Simulation summary

* full-Heusler Co₂FeAl, double counting: fixed, bands: r2scan, kelvin: 600: r²SCAN+DMFT at 600 K with a fixed double counting relative change in resistivity for a tenfold reduction in the assumed scattering rate 6 %, S²σ (paramagnetic, DMFT, T = 600 K) 2.8 μW/(cm K²), paramagnetic-state electron thermal conductivity at 600 K from dynamical mean-field theory 8.8 W/mK
* Cr3Te2S2 in C2/m, double counting: fixed, bands: r2scan, kelvin: 600: r²SCAN+DMFT at 600 K with no U on the anions and a fixed double counting relative change in resistivity for a tenfold reduction in the assumed scattering rate 3 %, S²σ (paramagnetic, DMFT, T = 600 K) 0.3 μW/(cm K²), paramagnetic-state electron thermal conductivity at 600 K from dynamical mean-field theory 3.1 W/mK
* tau-MnAl in P4/mmm: r²SCAN+DMFT at 600 K with a fixed double counting relative change in resistivity for a tenfold reduction in the assumed scattering rate 7 %, S²σ (paramagnetic, DMFT, T = 600 K) 0.0 μW/(cm K²), paramagnetic-state electron thermal conductivity at 600 K from dynamical mean-field theory 9.6 W/mK
* Mn₂FeB₂ in P4/mbm: r²SCAN+DMFT at 600 K with a fixed double counting relative change in resistivity for a tenfold reduction in the assumed scattering rate 16 %, paramagnetic-state electron thermal conductivity at 600 K from dynamical mean-field theory 16.0 W/mK
* NbV₂S in I4̄2m, double counting: fixed, bands: r2scan, kelvin: 600: r²SCAN+DMFT at 600 K with a fixed double counting relative change in resistivity for a tenfold reduction in the assumed scattering rate 80 %
* L12 CoPt₃: r²SCAN+DMFT at 600 K with a fixed double counting relative change in resistivity for a tenfold reduction in the assumed scattering rate 57 %
* LaCoNi₄ in Cmmm, j: 1.25, double counting: fixed, bands: r2scan, kelvin: 600: r²SCAN+DMFT at 600 K with J = 1.25 eV and a fixed double counting relative change in resistivity for a tenfold reduction in the assumed scattering rate 35 %, paramagnetic-state electron thermal conductivity at 600 K from dynamical mean-field theory 19.3 W/mK
* CuNi₃O₆ in P1̄, double counting: following, bands: r2scan, kelvin: 600: r²SCAN+DMFT at 600 K relative change in resistivity for a tenfold reduction in the assumed scattering rate 21 %, S²σ (paramagnetic, DMFT, T = 600 K) 5.6 μW/(cm K²), paramagnetic-state electron thermal conductivity at 600 K from dynamical mean-field theory 3.1 W/mK
* Co₁₃Ir₂ in P1̄: r²SCAN+DMFT at 600 K with a fixed double counting relative change in resistivity for a tenfold reduction in the assumed scattering rate 44 %, paramagnetic-state electron thermal conductivity at 600 K from dynamical mean-field theory 49.1 W/mK
* Co₂FeGa in Fm3̄m: r²SCAN+DMFT at 600 K with a fixed double counting relative change in resistivity for a tenfold reduction in the assumed scattering rate 8 %, S²σ (paramagnetic, DMFT, T = 600 K) 1.6 μW/(cm K²), paramagnetic-state electron thermal conductivity at 600 K from dynamical mean-field theory 9.0 W/mK
* full-Heusler Fe₂MnSi: r²SCAN+DMFT at 600 K with a fixed double counting relative change in resistivity for a tenfold reduction in the assumed scattering rate 10 %, S²σ (paramagnetic, DMFT, T = 600 K) 4.5 μW/(cm K²), paramagnetic-state electron thermal conductivity at 600 K from dynamical mean-field theory 5.1 W/mK
* MnFeGa in Pnma: r²SCAN+DMFT at 600 K with a fixed double counting relative change in resistivity for a tenfold reduction in the assumed scattering rate 1 %, S²σ (paramagnetic, DMFT, T = 600 K) 0.0 μW/(cm K²), paramagnetic-state electron thermal conductivity at 600 K from dynamical mean-field theory 8.2 W/mK
* Nd₂CoOs₃ in R3̄m: r²SCAN+DMFT at 600 K with a fixed double counting relative change in resistivity for a tenfold reduction in the assumed scattering rate 82 %
* Fe₅Co₃ in Im3̄m: r²SCAN+DMFT at 600 K with a fixed double counting relative change in resistivity for a tenfold reduction in the assumed scattering rate 10 %, S²σ (paramagnetic, DMFT, T = 600 K) 0.0 μW/(cm K²), paramagnetic-state electron thermal conductivity at 600 K from dynamical mean-field theory 19.4 W/mK
* D023 MnPd₃: r²SCAN+DMFT at 600 K with a fixed double counting relative change in resistivity for a tenfold reduction in the assumed scattering rate 50 %
* MnCo₂Ni₈ in C2/m: r²SCAN+DMFT at 600 K with a fixed double counting relative change in resistivity for a tenfold reduction in the assumed scattering rate 20 %, S²σ (paramagnetic, DMFT, T = 600 K) 0.1 μW/(cm K²), paramagnetic-state electron thermal conductivity at 600 K from dynamical mean-field theory 31.4 W/mK